Computed values

- otherwise H-covered Si(001)-2×1, band of the Si-Ge stretch of GeH3 bonded to Si (mixed with the motion of the slab's own bonds; 2 modes per cell) at the reacting site after the step Ge2H6(g) → GeH3* + GeH3* (at the two atoms of one dimer (bare Si and bare Si)), 2.4 nm² cell: PBEsol (remark: the product may have lower forms; less sure, as it couples to atoms that were held) intensity-weighted mean harmonic frequency 402 1/cm
- pristine RuAl(110), F atom (bonded to Al and Ru of the surface; one of 2 alike) of reacted CF3 (split into CF (on Ru) and 2 × F (on Al and Ru)), surface concentration Γ = 1.00 nm⁻²: r2SCAN ΔSCF on r2SCAN+rVV10 geometries (remark: its lab check passed, but had no case like this; other products may be lower) F 1s core-level binding energy (CLBE, Fermi-level reference, aligned to one measured peak) 684.30 eV